Simulation summary

titanium niobium carbide (TiNbC) (space group P3m1), P3m1 chemical order, 50% hetero-pairs | DFT (PBEsol) | V/N: 13.2 Å³ per atom
calcium scandium bismuth oxide (Ca2ScBiO6) (space group Fm-3m) | HSE06 hybrid DFT | ρ: 5.276 g cm⁻³ | nearest-neighbor distance averaged over all atoms: 2.205 angstrom | a-axis lattice constant: 8.151 angstrom | Ca-site bond length averaged over the 12 nearest neighbours: 2.882 angstrom
AgAlGeSe4 (space group I-4) | PET-OMAD-S (machine-learned potential) | bulk elastic modulus: 35 GPa
Rh-Au compound Rh2Au (space group P-3m1) | PET-OMat-S (machine-learned potential) | bulk elastic modulus: 190 GPa
potassium indium bismuth bromide (K2InBiBr6) (space group R3) | DFT (PBEsol) | a-axis lattice constant: 7.951 angstrom | c lattice constant: 20.58 angstrom | ρ: 3.897 g cm⁻³ | nearest-neighbor distance averaged over all atoms: 2.975 angstrom
C7H10Se5 (space group P1) | r2SCAN+rVV10 | ρ: 2.842 g cm⁻³ | nearest-neighbor distance averaged over all atoms: 1.294 angstrom | a-axis lattice constant: 5.996 angstrom | average first-shell bond length around the Se site: 1.803 angstrom
C10H9N3 (space group P-1), P = 0.5 GPa | optB88-vdW | hole conductivity effective mass (directional harmonic mean): 3.640 m0
wurtzite BP | r2SCAN meta-GGA | hole conductivity effective mass (directional harmonic mean): 0.342 m0
Mg4SnSe2Te3 (space group R3m) | HSE06 hybrid DFT | calculated bandgap: 0.37 eV
YLu2TaO7 (space group Cmcm), +0.75% biaxial strain in the (001) plane | DFT (PBEsol) | calculated bandgap: 3.16 eV
ruthenium iridium oxide (Ru2IrO6) (space group P-3m1), biaxially strained by +1.6% in the (0001) plane | M11-L | N(E) within ~0.2 eV of EF: 0.310 states/eV per atom
In5BAs6 (space group Pm) | TASK | optical transition energy (median): 4.175 eV